DFT results

When ScZrF₆ in Fm-3m is calculated with r2SCAN meta-GGA, the volume-normalised absorption cross-section of a small spherical particle in water over 400–700 nm is 0.41 μm²/μm³ and the volume-normalised absorption cross-section of a small spherical particle in water over 700–1350 nm is 12 μm²/μm³. We ran r2SCAN meta-GGA on SrAu2Al3 in C2/m and found that its volume-normalised absorption cross-section of a small spherical particle in water over 400–700 nm is 21 μm²/μm³ and its volume-normalised absorption cross-section of a small spherical particle in water over 700–1350 nm is 4.9 μm²/μm³. We ran r2SCAN meta-GGA on RuIrZnGe in F-43m and found that its volume-normalised absorption cross-section of a small spherical particle in water over 400–700 nm is 14 μm²/μm³ and its volume-normalised absorption cross-section of a small spherical particle in water over 700–1350 nm is 11 μm²/μm³. When BaCu2Zn3 in P6/mmm is calculated with r2SCAN meta-GGA, the volume-normalised absorption cross-section of a small spherical particle in water over 400–700 nm is 23 μm²/μm³ and the volume-normalised absorption cross-section of a small spherical particle in water over 700–1350 nm is 3.6 μm²/μm³. When Ni2HfGa in P63/mmc is calculated with r2SCAN meta-GGA, the volume-normalised absorption cross-section of a small spherical particle in water over 400–700 nm is 14 μm²/μm³ and the volume-normalised absorption cross-section of a small spherical particle in water over 700–1350 nm is 6.9 μm²/μm³. When LuScNi₄ in F-43m is calculated with r2SCAN meta-GGA, the volume-normalised absorption cross-section of a small spherical particle in water over 400–700 nm is 16 μm²/μm³ and the volume-normalised absorption cross-section of a small spherical particle in water over 700–1350 nm is 3.8 μm²/μm³. We ran r2SCAN meta-GGA on La₂Au₆Zn in P-3m1 and found that its volume-normalised absorption cross-section of a small spherical particle in water over 400–700 nm is 28 μm²/μm³ and its volume-normalised absorption cross-section of a small spherical particle in water over 700–1350 nm is 5.1 μm²/μm³. When Sr₂CaRh₄Sb₃ in P-4m2 is calculated with r2SCAN meta-GGA, the volume-normalised absorption cross-section of a small spherical particle in water over 400–700 nm is 21 μm²/μm³ and the volume-normalised absorption cross-section of a small spherical particle in water over 700–1350 nm is 7.1 μm²/μm³. When Sr₂Ag₃AuAl₄ in P-4m2 is calculated with r2SCAN meta-GGA, the volume-normalised absorption cross-section of a small spherical particle in water over 400–700 nm is 29 μm²/μm³ and the volume-normalised absorption cross-section of a small spherical particle in water over 700–1350 nm is 4.3 μm²/μm³. We ran r2SCAN meta-GGA on TaNb₆ in I4/mmm and found that its volume-normalised absorption cross-section of a small spherical particle in water over 400–700 nm is 13 μm²/μm³ and its volume-normalised absorption cross-section of a small spherical particle in water over 700–1350 nm is 4.5 μm²/μm³. We ran r2SCAN meta-GGA on elemental phosphorus in Imma and found that its volume-normalised absorption cross-section of a small spherical particle in water over 400–700 nm is 6.2 μm²/μm³ and its volume-normalised absorption cross-section of a small spherical particle in water over 700–1350 nm is 1.8 μm²/μm³. When LaZn₂Sb₂ in P-3m1 is calculated with r²SCAN+rVV10, the volume-normalised absorption cross-section of a small spherical particle in water over 400–700 nm is 13 μm²/μm³ and the volume-normalised absorption cross-section of a small spherical particle in water over 700–1350 nm is 6.5 μm²/μm³.